Calculated properties

1. Y4CNS2 (space group P-3m1, trigonal), neutral S-on-C antisite, 32-atom cell: r2SCAN density of states within about 0.4 eV of the Fermi level 0.294 states/eV per atom
2. Ta2Pd9Te (space group P4/mmm), neutral O interstitial, 24-atom cell: r2SCAN density of states within about 0.4 eV of the Fermi level 0.395 states/eV per atom
3. Ga4ZnPt3Y2 (space group C222, orthorhombic): PBEsol density of states within about 0.4 eV of the Fermi level 0.507 states/eV per atom
4. SnVS3Te (space group P3m1, trigonal): r2SCAN+D3(BJ) density of states within about 0.4 eV of the Fermi level 0.332 states/eV per atom, spin polarisation near the Fermi level 73.92 %, largest spin moment on one atom 1.433 μB
5. MgMn2Te4 (space group I41/amd), neutral Mn-on-Mg antisite, 28-atom cell: HSE06 density of states within about 0.4 eV of the Fermi level 0.328 states/eV per atom, spin polarisation near the Fermi level 98.36 %, net spin moment of the cell 37 μB, largest spin moment on one atom 4.561 μB
6. Ni2Mn3Cr (space group Amm2, orthorhombic): PBEsol density of states within about 0.4 eV of the Fermi level 1.311 states/eV per atom
7. InPt7 (space group Fm-3m, cubic), Hg-on-In substitution, 1 in 4: WC density of states within about 0.4 eV of the Fermi level 1.037 states/eV per atom
8. PtZr6Sb2 (space group P31m, trigonal): r2SCAN+SOC density of states within about 0.4 eV of the Fermi level 0.659 states/eV per atom
9. MgCrIn5 (space group P4/mmm), Mn substituting for Cr, 1 in 4: PBEsol density of states within about 0.4 eV of the Fermi level 0.479 states/eV per atom, spin polarisation near the Fermi level 4.25 %, net spin moment of the cell 0.178 μB, largest spin moment on one atom 3.412 μB
10. Y9In3N2 (space group P-3m1), P substituting for N, 1 in 4: PBEsol density of states within about 0.4 eV of the Fermi level 0.678 states/eV per atom
11. Pd3V13 (space group Amm2, orthorhombic), neutral vacancy on the vanadium sublattice (site 3 of 7), 32-atom cell: GAM density of states within about 0.4 eV of the Fermi level 1.192 states/eV per atom
12. MoTa2 (space group P-3m1, trigonal): r2SCAN density of states within about 0.4 eV of the Fermi level 0.952 states/eV per atom
13. Ba2Sr3Ga5Sn (space group P-6m2), In substituting for Sn, 1 in 4: HSE06 (remark: doubtful) density of states within about 0.4 eV of the Fermi level 0.303 states/eV per atom
14. Ni2Ti2HfSi3 (space group Pm, monoclinic), neutral Ni-on-Ti antisite (9-fold site), 32-atom cell: HISS density of states within about 0.4 eV of the Fermi level 0.481 states/eV per atom
15. Y3Fe4Ga4 (space group I-42m), neutral Y vacancy, 33-atom cell: r2SCAN density of states within about 0.4 eV of the Fermi level 0.651 states/eV per atom, spin polarisation near the Fermi level -10.69 %
16. Ga2InRuSc4 (space group R-3m, rhombohedral), Hf-on-Sc substitution (14-fold site), 1 in 16: OFR2 density of states within about 0.4 eV of the Fermi level 0.467 states/eV per atom
17. Al2C (space group P63/mmc), neutral C vacancy, 54-atom cell: r2SCAN density of states within about 0.4 eV of the Fermi level 0.151 states/eV per atom
18. SnFeAg2SeS3 (space group Pmn2_1, orthorhombic): PBEsol (remark: not the ground state) density of states within about 0.4 eV of the Fermi level 0.363 states/eV per atom, spin polarisation near the Fermi level -65.98 %, largest spin moment on one atom 3.114 μB, energy of mixing from Ag2FeSnSe4 and Ag2FeSnS4 in the Pmn21 structure 3.189 meV/atom
19. MoP2 (space group Cmc2_1, orthorhombic), Ti-on-Mo substitution, 1 in 12: r2SCAN density of states within about 0.4 eV of the Fermi level 0.209 states/eV per atom
20. Ag5Pt7 (space group Pmm2, orthorhombic): PBEsol density of states within about 0.4 eV of the Fermi level 0.755 states/eV per atom
21. Al6Ga2Ru (space group P31m, trigonal): r2SCAN density of states within about 0.4 eV of the Fermi level 0.258 states/eV per atom
22. Rh3MnTi4 (space group P4/mmm, tetragonal): HSE06 (remark: doubtful: the cells may differ in a second way, such as a distortion that only some of them made, so their differences needn't come from the stated change) density of states within about 0.4 eV of the Fermi level 0.504 states/eV per atom
23. Sn3In3Se8 (space group R-3m, rhombohedral), Cl-on-Se substitution (next to 1 In and 3 Sn), 1 in 16: PBEsol density of states within about 0.4 eV of the Fermi level 0.261 states/eV per atom
24. BiAsSe (space group Pnma, orthorhombic): optB86b-vdW density of states within about 0.4 eV of the Fermi level 0.106 states/eV per atom